Computed values

Within PBE0-D3(BJ) on r2SCAN+rVV10 geometries, one N2 molecule in non-crystalline GeS2 (closest guest–host pair N···S at 2.76 Å, in one cell's bottleneck centred 2.48 Å from the nearest atom of the glass without the guest) (remark: not checked against measurements; a learned potential made the glass; one of the path's saddles is unconfirmed, so the barrier may be too low) is found to have an activation energy of permeability (peak of the lowest-barrier path across the glass, gas-phase reference) of 0.50 eV and an overall diffusion barrier along the optimal minimum-energy path (MEP) through the glass, referenced to the lowest-energy site of 0.72 eV. Mg on Zr's site in monoclinic ZrO2 (P21/c) (net spin 1 μB at charge +1 and 0 μB at charge 0) was studied in HSE06 (remark: the same atoms are lower as another defect; such values missed their lab check), where its effective phonon energy ħΩ in charge state +1, along the +1/0 configuration coordinate equals 38 meV, its relaxation energy in charge state 0, from the equilibrium geometry of charge state +1 equals 1.48 eV, its electron–phonon coupling strength (Huang–Rhys factor) in charge state 0, from the geometry of charge state +1 equals 30, its effective phonon energy ħΩ in charge state 0, along the +1/0 configuration coordinate equals 46 meV and its photoluminescence linewidth at 0 K for recombination of a conduction-band electron with the defect in charge state +1 equals 0.65 eV. NO on the (0001) face of ruthenium precovered by 1,3-cyclohexadiene at 1.9 per nm² (1.59 nm² cell, chd: 1,3-cyclohexadiene) was studied in r2SCAN+rVV10//rev-vdW-DF2 (remark: the same calculation in rev-vdW-DF2 missed its lab check on clean surfaces; the clean surface's cell may differ in width), where its adsorption energy relative to that on the clean surface (positive = destabilized) equals -0.20 eV. single Sn atom on unsupported 1H-phase MoSe2 monolayer with one substitutional O at an upper-face Se site was studied in RPBE on r2SCAN+rVV10 geometries (remark: not checked against measurements; assumes that the spin changes freely), where its E_b(top→bottom) through the sheet, referenced to the landing site equals 4.55 eV and its activation energy for passing through the sheet from below, starting from the landing site equals 4.44 eV. O vacancy in the vicinity of the a-SiO2/a-Al2O3 interface (0.5 Å into the amorphous SiO2 from interface 1, total charge +2, reaction: H in the O vacancy + H on a nearby anion → the vacancy + H2) was studied in HSE06 (remark: one path at one site in one model; an end point may not be fully relaxed; not checked against measurements), where its E_a (forward) equals 1.50 eV. Within PBEsol on r2SCAN geometries, Hf_i in amorphous NbN (geometry-optimized from the largest cavities, site average) (remark: the same calculation in r2SCAN missed its lab check; a learned potential made the glass; other atoms move most in some hops; some hops don't start from their lowest state; single hops understate the barrier to diffusion) is found to have a lowest barrier for a single hop of 2.14 eV and a dissolution energy at the saddle point of the lowest-barrier hop, relative to bulk Hf of 0.35 eV. Within PBEsol on r2SCAN+rVV10 geometries, (La, Li) co-doped rutile TiO2 (1 Ti-site La and 1 interstitial Li in 16 f.u.) (space group P1, lowest-energy configuration sampled, fully relaxed at zero pressure, a ≤ b in the parent rutile frame) (remark: not checked against measurements; the rutile cell is partly reconstructed; the rutile cell can't hold a distortion that may lower it) is found to have a mean Z*_aa(Ti) of 5.65 e, a site-averaged b-axis Born effective charge of titanium of 5.75 e, an average Born effective charge of Ti along the c axis of 7.08 e, a mean Z*_aa(La) of 4.31 e, a site-averaged b-axis Born effective charge of lanthanum of 4.44 e and an average Born effective charge of La along the c axis of 5.23 e. Experimentally, ZnS (phase not stated) has a defect level below the conduction band of 0.35 eV (for Sc, donor, on Zn site) and a defect level below the conduction band of 0.35 eV (for Sc, donor, Zn site). Substitutional scandium on the zinc site in zinc-blende ZnS was studied in HSE06 (remark: less sure for a partly filled d or f shell; the host's gap may be too narrow; this method missed its lab check), where its E(1+/0) - E_VBM equals 3.05 eV and its E_CBM - E(1+/0) equals 0.33 eV.